Hf3ZrO8 in C222 was studied in HSE06, where its calculated band gap equals 5.92 eV. HfO2 in P42/mnm (on the lattice of IrO2) was studied in HSEsol, where its calculated band gap equals 6.12 eV. When unstrained HfO2 (monoclinic, P21/c) is measured, the band gap is 5.7 eV. Within PBE, ordered Hf₀.₂₅Zr₀.₂₅Ti₀.₅Si in Pm ((001) in-plane biaxial strain of +0.5%) is found to have a lattice constant a of 5.189 Å, a lattice constant b of 3.737 Å, a lattice constant c of 6.754 Å, a density of 6.059 g/cm³, a mean distance to the nearest neighbour of 2.553 Å and a shortest distance from Hf to its first shell of neighbours of 2.680 Å. Within PET-OMAD-S+D3(BJ) (machine-learned potential), Sn3SiS2Se6 in P-3m1 is found to have an elastic constant C44 of 15.90 GPa and a Poisson's ratio (Hill average) of 0.283. Within PBEsol, Pb2TeS in R-3m is found to have a lattice constant a of 4.363 Å, a lattice constant c of 21.34 Å, a density of 8.128 g/cm³ and a mean distance to the nearest neighbour of 3.033 Å. Within LDA, MgSnO2 in Imma (+1.5% uniaxial strain along [010]) is found to have an energy relative to the unstrained cell of 2.394 meV/atom and a uniaxial stress, positive in tension of 3.179 GPa. Within PBE, NiTiSi in F-43m is found to have a mean electron effective mass of 0.92 electron masses. MgZnO2 in R-3m (+2% biaxial strain in the (0001) plane) was studied in revPBE+D3(BJ), where its mean electron effective mass equals 0.28 electron masses.